Simulation summary

Compound, Symmetry, Theory, Clamped-ion dielectric permittivity ε(∞), Real part of the refractive index, Optical birefringence, Optical reflectivity at photon energies below E_g, α_e [Å³ per formula unit]
BiInF6, R-3, DFT-HSE06, 2.40, 1.55, 0.028, 0.046, 10.3
CsNdS2, P63/mmc, DFT-HSE06, 4.52, 2.13, 0.138, 0.130, 15.9